* ErTaO4 (erbium tantalate) (P2/c, monoclinic): r²SCAN (remark: 4f levels left out) calculated E_gap 4.6 eV
* Cu16In7SbO32 (C2, monoclinic): r²SCAN+U rigidity modulus 67 GPa, elastic modulus (E) 176 GPa
* TlBrF (Pm, monoclinic), (10-1) surface plane: r²SCAN+rVV10 surface energy γ 0.2 J m-2
* TiGeO4 (I41md, tetragonal): r²SCAN E_f -2.5 eV/atom
* Ba2CoO4 (Pnma): HSE calculated minimum vertical gap between the valence and conduction bands 3.20 eV, volumetric mass density 5.58 g cm⁻³, ΔE vs. competing phases -37 meV/atom
* Sr3Ga2O6 (I4/mmm, tetragonal): PBE0 E_f -2.5 eV/atom
* V6AuSi (Pm-3, cubic): r²SCAN+rVV10 rigidity modulus 105 GPa, elastic modulus (E) 269 GPa
* AgUBr6 (C2, monoclinic): r²SCAN+rVV10 (remark: the magnetic order is undecided) maximum magnetic moment on an individual atom 1.22 μ_B, net magnetization 0.00 T, energy change from FM to the most stable non-FM ordering 0.0 meV per magnetic atom
* Lu2Co2P2N (C2/m, monoclinic): r²SCAN rigidity modulus 79 GPa, elastic modulus (E) 199 GPa
* NiAs-type magnesium polonide (P63/mmc, hexagonal): r²SCAN+rVV10 total magnetic moment per atom 0.0 Bohr magnetons per atom
* Ge4SeS3 (P-1, triclinic): DD-RSH-CAM with spin-orbit coupling calculated E_gap 1.6 eV
* PbGeS2 (P21/c, monoclinic), (010) surface plane: r²SCAN valence band maximum below the vacuum level 4.9 eV